{"compound": "non-crystalline SiO₂ with 4.1 surface OH groups per square nanometer", "system": "reaction Mo(CO)6 → Mo(CO)5* + CO at a full inhibitor layer of butyltrihydroxysilane (bound by Si(nBu)(OH)3 + H* → SiC4H11O2* + H2O; 2.8 per nm²), less one molecule per cell,, slab cell with a surface area of 1.45 nm²", "method": "r²SCAN+rVV10", "remark": "not checked against measurements; one patch of a glass that a learned potential made; the slab has a lower form", "reaction energy (from the separated reactants to the adsorbed products) [eV]": 0.35}
{"compound": "4-layer-thick WSe₂ sheet with an AbA-BcB-CaC-AbA stacking arrangement", "system": "planes listed from the bottom, A/B/C for anions, doped via symmetric top and back gates, Fermi-Dirac smearing of 300 K, atomic coordinates frozen", "method": "r²SCAN+rVV10", "remark": "not checked against measurements", "share of the carriers on layer 1 from the bottom with 0.3×10¹³ electrons per cm²": 0.29, "share of the carriers on layer 2 from the bottom with 0.3×10¹³ electrons per cm²": 0.40, "share of the carriers on layer 3 from the bottom with 0.3×10¹³ electrons per cm²": 0.24, "share of the carriers on layer 4 from the bottom with 0.3×10¹³ electrons per cm²": 0.07, "share of the carriers on layer 1 from the bottom with 1×10¹³ electrons per cm²": 0.29, "share of the carriers on layer 2 from the bottom with 1×10¹³ electrons per cm²": 0.36}
{"compound": "wurtzite GaN", "space_group": "P63mc", "system": "Fe on Ga's site", "method": "DD-RSH-CAM", "remark": "less sure for a partly filled d or f shell; this method missed its lab check", "transition level above valence band (0/-1) [eV]": 3.43, "transition level below conduction band (0/-1) [eV]": 0.21, "expt.": "GaN (P63mc): defect level below the conduction band = 0.58 eV (for Fe, acceptor, Ga site, trap E3, DLTS activation energy); GaN (wurtzite, P63mc): defect level below the conduction band = 0.7 eV (for Fe, deep acceptor)"}
{"compound": "polar orthorhombic (Pca21) Hf0.5Zr0.5O2 with Er on 6.25% of the cation sites and compensating vacancies on 1.56% of the O sites", "system": "stress-free, one quasi-random Hf15Zr15Er2O63 cell, single domain, axis 1 the long one and 3 along the polarization as counted from fluorite", "method": "HSE06 hybrid DFT", "remark": "not checked against measurements", "elastic constant C11 [GPa]": 351, "elastic constant C22 [GPa]": 396, "elastic constant C33 [GPa]": 394, "elastic constant C23 [GPa]": 129, "elastic constant C13 [GPa]": 105, "elastic constant C12 [GPa]": 138}
{"compound": "HfCp(NMe2)3 adsorbed on a free monolayer of h-BN", "system": "molecular adsorption, coverage 0.74 nm⁻²", "method": "r²SCAN+rVV10", "remark": "not checked against measurements", "adsorption energy (negative if bound) [eV]": -0.66}
{"compound": "gaseous GaEt3", "system": "name: triethylgallium (TEGa)", "method": "ωB97M-V//ωB97X-D3(BJ)", "remark": "the ion is at best metastable", "Ga 4p share of the extra electron's orbital in the relaxed anion [%]": 55, "Ga 4s share of the extra electron's orbital in the relaxed anion [%]": 13, "H 1s share of the extra electron's orbital in the relaxed anion [%]": 8, "C 2p share of the extra electron's orbital in the relaxed anion [%]": 8, "share of the extra electron's orbital in the relaxed anion that lies outside the free atoms' occupied shells [%]": 11, "root-mean-square radius of the extra electron's orbital in the relaxed anion [Å]": 2.3}
{"compound": "gas-phase dissociation AlCl2(NEt2)⁺ → AlCl(NEt2) + Cl⁺", "method": "ωB97M-V//ωB97X-D3(BJ)", "remark": "not checked against measurements", "dissociation energy at 0 K [eV]": 10.13}
{"compound": "HI* + O* → OH* + I* on the silicon-terminated (10-12) surface of NbSi₂", "method": "harmonic transition-state theory on rev-vdW-DF2", "remark": "this method missed its lab check on barriers; the surface itself rearranges", "log10 of the forward rate constant in s⁻¹ (200 °C, per site at unit coverages)": 12.0, "log10 of the forward rate constant in s⁻¹ (300 °C, per site at unit coverages)": 12.0, "log10 of the forward rate constant in s⁻¹ (400 °C, per site at unit coverages)": 12.1, "log10 of the backward rate constant in s⁻¹ (300 °C, per site at unit coverages)": 3.8}
{"compound": "HfSiO₄ on (001) silicon", "system": "Si atom (bonded to 4 O at 1.60 to 1.64 Å; 5.9 Å into the amorphous HfSiO4 from the interface) in a stack", "method": "PBEsol ΔSCF on HSE06 geometries", "remark": "atoms' shifts narrowly missed their lab check; one small model of the interface; the frozen core made Si's shifts 12% too large in test molecules; includes this model's interface dipole", "core-level Si 2p binding-energy shift (relative to the mean line inside the Si) [eV]": 3.10, "initial-state part of the Si 2p shift (relative to the mean line inside the Si) [eV]": 1.10, "final-state (screening) part of the Si 2p shift (relative to the mean line inside the Si) [eV]": 2.00}
{"compound": "amorphous phase of In-Ga-Zn-O with 2:1:3 cation stoichiometry", "system": "O atom (bonded to 1 In and 3 Zn at 1.96 to 2.18 Å), melt-quench model no. 2, without defects", "method": "r2SCAN meta-GGA", "remark": "such values missed their lab check; a learned potential made the glass", "quadrupole coupling C_Q of ¹⁷O [MHz]": -3.13, "field-gradient asymmetry η": 0.79}
{"compound": "a-InZnO (In:Zn = 1:1)", "system": "O atom (bonded to 3 In and 1 Zn at 1.91 to 2.26 Å), melt-quench model no. 4, without defects", "method": "HSE06 on r²SCAN geometries", "remark": "such values missed their lab check; a learned potential made the glass", "quadrupole coupling C_Q of ¹⁷O [MHz]": 2.08}
{"compound": "gas-phase reaction Ga(NEtMe)3 → Ga(NHMe)(NEtMe)2 + C2H4", "method": "PBE0-D3(BJ)", "magnitude of the transition state's imaginary frequency [cm-1]": 1016, "C-H distance in the transition state (breaking bond) [Å]": 1.708, "N-C distance in the transition state (breaking bond) [Å]": 1.554, "N-H distance in the transition state (forming bond) [Å]": 1.145}
{"compound": "freestanding anatase (I41/amd) TiO₂ (100) slab with 8 cation layers", "system": "(2×1) surface cell of 72 Å², 2 H₂O adsorbed per side", "method": "r²SCAN+rVV10", "remark": "not checked against measurements; these methods wrongly put other TiO2 phases below rutile", "energy relative to the bulk rutile (P42/mnm) phase and free H2O at 0 K [meV per cation]": 139.7, "energy of the crystal that it was cut from relative to the bulk rutile (P42/mnm) phase [meV per cation]": -4.3}
{"compound": "amorphous HfO₂ surface carrying 6.7 × 10¹⁴ OH/cm²", "system": "band of the O-H stretch of hydrogen-bonded OH bonded to two Hf (the higher in wavenumber of 2 such; one mode per cell), A_cell = 1.2 nm²", "method": "DFT (PBEsol)", "remark": "one small patch, and a learned potential made the glass", "mean length of the stretching bonds [Å]": 0.994}
{"compound": "junction of two fcc Ir(111) electrodes with 15.6 O atoms per nm² between them", "system": "listed bottom first, close-packed rows parallel across the junction, the two leads twinned", "method": "RPBE", "remark": "the same calculation in r2SCAN missed its lab check; an idealized interface; the parted faces rebuild; a lower structure may exist", "work of separation (at the weakest cut) [J/m²]": 0.98}
{"compound": "amorphous Si₃N₄, surface groups: 4.3 NH₂/nm² + 4.3 NH/nm²", "system": "reaction N-H* + Ru(dmpd)2 → N-Ru(dmpd)* + Hdmpd (Ru(dmpd)2 = bis(2,4-dimethylpentadienyl)ruthenium) at a full inhibitor layer of acetylacetone (enol) (bound by Hacac + NH2* → C5H7O2* + NH3; 3.4 per nm²), slab cell with a surface area of 1.16 nm²", "method": "HSE06-D3(BJ)//r²SCAN+rVV10", "remark": "not checked against measurements; from a constrained structure, not a true saddle; its edge-sharing tetrahedra may be unusually reactive; one patch of a glass that a learned potential made; the slab has a lower form", "transition-state energy (relative to the separated reactants) [eV]": 9.40, "activation barrier (from the adsorbed state) [eV]": 10.12, "shift of the transition-state energy by the inhibitor (inhibited less uninhibited surface, each at its best site) [eV]": 9.14}
{"compound": "hcp Co", "space_group": "P6₃/mmc", "system": "vacancy-mediated Si diffusion on the Co sublattice, path: the lowest for long-range travel within one plane", "method": "RPBE", "remark": "a rival form or path lies close; this method missed its lab check", "migration volume (positive if pressure raises the barrier) [Å³]": 1.5, "slope of the migration barrier with tensile biaxial strain in the (001) plane [meV/%]": -40, "slope of the migration barrier with tensile strain under uniaxial stress along [100] (minimum over orientations) [meV/%]": -33, "slope of the migration barrier with tensile strain under uniaxial stress along [100] (maximum over orientations) [meV/%]": 32}
{"compound": "baddeleyite (O₂Zr)", "system": "N incorporated on the O sublattice, Wyckoff position 4e, coordinated by 3 Zr and 1 O at an average distance of 2.21 Å", "method": "G₀W₀@r²SCAN + r²SCAN relaxation energies", "remark": "a charge may not be stable; the host's gap may be too narrow; not converged with the cell's size; not checked against measurements", "transition level above valence band (+3/+2) [eV]": 1.66}
{"compound": "GaInO₄Zn", "space_group": "R3m", "system": "Pt incorporated on the Zn sublattice", "method": "r²SCAN with HSE06 band edges", "remark": "a further charge may be stable", "highest stable charge [e]": 3, "lowest stable charge [e]": 0.00}
{"compound": "reaction Pt(CH3)3(Cp)* → Pt(cyclo[CCHCHCHCH])(CH3)3* + H* on Si-terminated PtSi(011) (axes b < a < c)", "method": "rev-vdW-DF2", "C-H distance in the transition state (breaking bond) [Å]": 1.52, "magnitude of the transition state's imaginary frequency (rigid slab) [cm-1]": 1095, "net Bader charge on the adsorbate in the transition state [e]": -0.31, "zero-point correction to the forward barrier [eV]": -0.17}
{"compound": "an isolated pair of neutral Au and Tl atoms", "system": "lowest electronic state found, classical scattering by the repulsive part of the potential, by centre-of-mass energy", "method": "scalar-relativistic LDA", "remark": "not checked against measurements", "momentum-transfer cross section (at 100 eV) [Å²]": 6.13, "momentum-transfer cross section (at 300 eV) [Å²]": 4.09, "momentum-transfer cross section (at 1000 eV) [Å²]": 2.41, "momentum-transfer cross section (at 3000 eV) [Å²]": 1.39}
{"compound": "missing O atom near the interface of amorphous HfO₂ with amorphous InGa₃Zn₂O₈", "system": "layer: amorphous HfO₂, distance from interface 1: 5.8 Å, bonded atoms: 4 Hf", "method": "HSE06 hybrid DFT", "remark": "one site in one model", "net spin moment (charge state +2) [μB]": 0.00, "shortest distance across the vacancy, Hf-Hf (charge state +2) [Å]": 3.88}
{"compound": "Ru(0001) with 1.0 Cl per nm² on its terrace", "system": "etch step *RuO2Cl + *Cl → RuO2Cl2(g) (the Ru is an adatom, and takes Cl from the terrace), 1.01 nm² cell", "method": "r²SCAN+rVV10", "remark": "the initial surface has a lower form", "zero-point correction to the reaction energy (to the separated products) [eV]": -0.02}
{"compound": "a-GaZnO (Ga:Zn = 1:1)", "system": "Ga atom (with a share of the trapped electrons; neighbours O at 1.94, 2.01 and 2.02 Å; nearest metal Zn at 2.72 Å; 1.62 Å from the defect) at an O vacancy (charge 0; the missing O was bonded to 1 Ga and 3 Zn; nearest metals Ga at 1.6 Å, Zn at 1.8 Å, Zn at 2.5 Å, Zn at 2.7 Å and Ga at 3.6 Å)", "method": "HSE06 ΔSCF on r²SCAN geometries", "remark": "not checked against measurements; a learned potential made the glass", "core-level Ga 2p binding-energy shift (relative to its element's mean in the defect-free film) [eV]": -0.70}
{"compound": "GaLiMg₂", "space_group": "Fm-3m", "system": "cell and coordinates from the r²SCAN meta-GGA", "method": "r²SCAN + Boltzmann transport with a constant relaxation time", "remark": "this method missed its lab check on Hall coefficients for a constant mean free path", "ordinary weak-field Hall coefficient at 295 K (negative if electron-like) [×10⁻¹⁰ m³/C]": 7.85}
{"compound": "gaseous GaEt2", "system": "name: diethylgallium", "method": "ωB97M-V//ωB97X-D3(BJ)", "root-mean-square radius of the extra electron's orbital in the relaxed anion [Å]": 2.2}
{"compound": "Mg + P system (two neutral atoms in free space)", "system": "different orbitals for different spins, lowest state found", "method": "scalar-relativistic r²SCAN", "net number of unpaired spins (1.8 Å apart)": 1, "net number of unpaired spins (2 Å apart)": 1, "net number of unpaired spins (2.2 Å apart)": 1}
{"compound": "amorphous phase of In-Ga-Zn-O with 5:1:3 cation stoichiometry", "system": "Zn atom (bonded to 4 O; 2.56 Å from the defect) at interstitial H (charge -1; as a hydroxyl; nearest metals Zn at 2.6 Å, In at 2.6 Å, Zn at 3.0 Å, In at 3.0 Å and In at 3.2 Å)", "method": "r2SCAN meta-GGA", "remark": "not checked against measurements; a learned potential made the glass; it may ionize in a larger cell; metals trap two of the electrons, and in HSE06 such forms are almost never as stable as charge +1; includes a lasting rearrangement of the glass; without the cell's charged background, about 0.2 eV higher per unit of positive charge; with the core hole its sign may differ", "initial-state Zn 1s binding-energy shift (relative to its element's mean in the defect-free film) [eV]": -0.23, "initial-state Zn 1s binding-energy shift (relative to the same atom without the defect) [eV]": -0.06}
{"compound": "B₄Ti₃", "space_group": "Immm", "system": "monocrystalline with (110) top facet, current flow in the plane of that facet and normal to [1-10], zero surface specularity", "method": "r²SCAN + a Boltzmann size-effect model", "remark": "not checked against measurements; its bulk resistivity comes from a calculation that missed its lab check", "thin-film resistivity at 295 K (5 nm thick) [μΩ cm]": 44.8, "thin-film resistivity at 295 K (10 nm thick) [μΩ cm]": 32.3, "thin-film resistivity at 295 K (20 nm thick) [μΩ cm]": 25.6}
{"compound": "gas-phase dissociative ionization e⁻ + CF2=CFCH=CH2 → CH2CCFCF2 + H⁺ + 2 e⁻", "system": "parent molecule: 1,1,2-trifluoro-1,3-butadiene", "method": "CCSD(T)//ωB97X-D3(BJ)", "thermochemical threshold energy at 0 K [eV]": 18.15}
{"compound": "Rh_5/ZrN(100) (clean surface)", "system": "lowest total energy among the structures sampled, no cluster-surface reaction", "method": "DFT (PBEsol)", "remark": "the same calculation in r2SCAN+rVV10 missed its lab check", "binding energy per atom against isolated adatoms (positive if bound) [eV]": 0.62, "energy to detach one atom as an isolated adatom [eV]": 1.31, "energy per atom relative to the bulk metal [eV]": 0.82, "binding energy per atom against free atoms (positive if bound) [eV]": 5.86, "energy to split into adsorbed clusters of 3 and 2 atoms [eV]": 1.26}
{"compound": "gaseous GaMe(iBu)", "system": "name: isobutyl(methyl)gallium", "method": "binary-encounter-Bethe (BEB) theory on Hartree-Fock orbitals with an ωB97M-V threshold", "remark": "not checked against measurements", "total electron-impact ionization cross section at 8 eV [Å²]": 0.262, "total electron-impact ionization cross section at 10 eV [Å²]": 0.684, "total electron-impact ionization cross section at 12 eV [Å²]": 1.24, "total electron-impact ionization cross section at 15 eV [Å²]": 2.72, "total electron-impact ionization cross section at 20 eV [Å²]": 6.54, "total electron-impact ionization cross section at 30 eV [Å²]": 11.9}